## CdMgSeTe (space group Pmm2), on the lattice of MgZnSeTe
DFT-PBEsol results
minimum optical phonon frequency ω_min at the Γ point (imaginary modes negative): 15.77 cm⁻¹

## Al₂AgCo (space group P4/mmm), +2% uniaxial strain along [001]
MACE-MPA-0 (machine-learned potential) results
minimum optical phonon frequency ω_min at the Γ point (imaginary modes negative): 78.74 cm⁻¹

## half-Heusler BiNiLu, on the lattice of MgNiBi
SevenNet-l3i5 (machine-learned potential) results
minimum optical phonon frequency ω_min at the Γ point (imaginary modes negative): 118.3 cm⁻¹

## Se₂MoO₉ (space group P3̄m1)
PET-OMat-S (machine-learned potential) results
minimum optical phonon frequency ω_min at the Γ point (imaginary modes negative): -216.7 cm⁻¹